Simulation summary

HSEsol run on (010)-oriented In2GaAsP2 surface (space group Cc, no. 9), film 12.3 angstroms in thickness finished: VBM depth below vacuum = 5.59 eV
GGA-PBEsol run on Na3AgIn2 (space group Fd-3m), neutral In vacancy, 24-atom cell, from the pure elements finished: defect formation enthalpy ΔHf = 1.05 eV
DFT-LDA run on Cr3AlO4Cl4, neutral O vacancy defect (next to 4 Cr) in a sheet, relative to the pure elements, supercell of 24 atoms (remark: doubtful: it includes the strain energy of another functional's geometry) finished: defect formation enthalpy ΔHf = 5.32 eV
PBE+D3(BJ) run on zinc-blende AlAs (space group F-43m), (110) surface, 8.0 Å film finished: electron affinity = 4.21 eV; vs experiment: AlAs (F-43m): electron affinity 3.5 eV (300 K)
PET-OMAD-S (machine-learned potential) run on HfNb2C3 (space group C2/m, no. 12) finished: polycrystalline shear modulus in the Voigt-Reuss-Hill approximation = 154.0 GPa, polycrystalline Young's modulus (Hill) = 386.1 GPa
r2SCAN meta-GGA run on PbSb2O6 (space group P-31m), neutral Sb vacancy, 27-atom cell, from the pure elements finished: defect formation enthalpy ΔHf = 12.55 eV
DFT-LDA run on NbWCr2N2 (space group P4mm, no. 99) finished: density of states within about 0.2 eV of the Fermi energy = 0.415 states/eV per atom
rSCAN run on CoB, (010) film, about 11 Å thick finished: density of states within about 0.2 eV of the Fermi energy = 0.495 states/eV per atom
r2SCAN0 run on BaSrZrTiO6 (space group Pmmm, no. 47) finished: theoretical energy band gap = 4.93 eV
GGA-PBEsol run on WMoSi4 (space group C2/m, no. 12) (remark: doubtful: it includes the strain energy of another functional's geometry) finished: formation enthalpy = -0.52 eV atom⁻¹
GGA-PBE run on Ge2Si (space group P3m1), neutral Si vacancy (next to 4 Ge), 36-atom cell, Si-rich finished: defect formation enthalpy ΔHf = 2.24 eV
GGA-PBE run on ScAlN2 (space group P3m1, no. 156), neutral N vacancy defect (site 7 of 8), relative to the pure elements, supercell of 48 atoms finished: defect formation enthalpy ΔHf = 4.02 eV
GGA-PBEsol run on Ge2SSe3 (space group C2, no. 5), Br atom occupying a Se lattice site (site 1 of 2), doped at 1 in 18, biaxially strained by +2% in the (100) plane (tetragonal {001}) (remark: doubtful: it includes the strain energy of another functional's geometry) finished: substitution energy = 0.43 eV
MS2 run on KNaVF6 (space group F-43m, no. 216), Fe atom occupying a vanadium lattice site, 1/4 substitution finished: net spin magnetic moment per cell = 2.014 μB, highest spin magnetic moment among all atomic sites = 0.677 μB
PET-OMat-S (machine-learned potential) run on TiCo (space group Pm-3m), (110) surface, 4.1 Å film finished: surface energy σ = 1.71 J m⁻²
GGA-PBEsol run on Co3O4 (space group Fd-3m) (remark: not the ground state) finished: highest spin magnetic moment among all atomic sites = 2.278 μB; vs experiment: ordered moment 3.4 μB (spinel, for Co, neutron diffraction)
GGA-PBEsol run on Sb3AlGa2P2As4 (space group Cm) finished: cell volume per atom = 23.5 Å³/atom
HSE06@PBE run on LaYH6O6 (space group P-6) finished: theoretical energy band gap = 5.81 eV
DFT-LDA run on GeBi2Te4 (space group R-3m), sheet, 1 layer finished: electron affinity = 4.49 eV
GGA-PBEsol run on (010)-oriented RhMnS4 surface (space group P2_1/c, no. 14), film 11.0 angstroms in thickness (remark: doubtful) finished: electron affinity = 4.70 eV
GGA-PBE run on (0001)-oriented β-MoSi2 surface (space group P6_222, no. 180), film 8.8 angstroms in thickness finished: surface energy σ = 2.03 J m⁻²
PBE0@PBE run on Ga4Te2SeS, two-dimensional structure finished: theoretical energy band gap = 2.98 eV
vdW-DF-cx run on (100)-oriented B3NP2 surface (space group Imm2, no. 44), film 7.5 angstroms in thickness (remark: doubtful: it includes the strain energy of another functional's geometry) finished: surface energy σ = 1.61 J m⁻²
r2SCAN+D3(BJ)-ATM run on Cd3S2Se (space group Cm, no. 8), Te atom occupying a Se lattice site (site 1 of 2), 1/6 substitution finished: substitution energy = 0.61 eV
GGA-PBEsol run on TiAl2 (space group I41/amd), (001) surface, 6.0 Å film finished: surface energy σ = 1.76 J m⁻²
GGA-PBEsol run on (010)-oriented Hg2Zn3S4Se surface (space group Imm2, no. 44), film 5.9 angstroms in thickness finished: VBM depth below vacuum = 5.34 eV
DFT-LDA run on 1T-SnS2, two-dimensional structure, 1L finished: energy of cleavage = 0.23 J m⁻²
DFT-LDA run on Ba2TiNbS6 (space group P-3m1) finished: density of states within about 0.2 eV of the Fermi energy = 0.111 states/eV per atom, polycrystalline shear modulus in the Voigt-Reuss-Hill approximation = 15.57 GPa, polycrystalline Young's modulus (Hill) = 43.04 GPa, stiffness matrix element C11 = 103.2 GPa, stiffness matrix element C12 = 40.69 GPa, stiffness matrix element C13 = 26.50 GPa
GGA-PBE run on cotunnite-type CaH2 (space group Pnma), (010) surface, 5.4 Å film finished: VBM depth below vacuum = 4.53 eV
GFN1-xTB (tight binding) run on NbWS2Se2 (space group P-6m2, no. 187) finished: density of states within about 0.4 eV of the Fermi energy = 0.584 states/eV per atom, stiffness matrix element C11 = 68.85 GPa, stiffness matrix element C12 = 69.64 GPa, stiffness matrix element C13 = 21.68 GPa, stiffness matrix element C33 = 87.87 GPa, stiffness matrix element C44 = 7.78 GPa
HSEsol run on Zn2PBr (space group R3m) finished: theoretical energy band gap = 0.68 eV
GGA-PBEsol run on (001)-oriented epsilon-FeSi surface, film 4.5 angstroms in thickness (remark: doubtful) finished: VBM depth below vacuum = 4.79 eV